Be12Co (space group I4/mmm), -1.5% biaxial strain in the (001) plane, other dimensions held by DFT-PBE => calculated VBM–CBM gap 0.00 eV
AgCuIn<sub>4</sub> (space group I422, #97), [001] axis strained by +3%, remaining dimensions unchanged by r²SCAN+D3(BJ) => calculated VBM–CBM gap 0.00 eV
Hf<sub>2</sub>TaS<sub>3</sub>Se<sub>3</sub> (space group P3m1, #156), -3.6% biaxial strain in (0001), no Poisson relaxation by PBE+rVV10L => calculated VBM–CBM gap 0.00 eV
ordered Mg<sub>0.5</sub>Cd<sub>0.5</sub>Te (space group P3m1, #156), -0.75% equibiaxial strain in (0001) by HSE06@PBE => calculated VBM–CBM gap 2.13 eV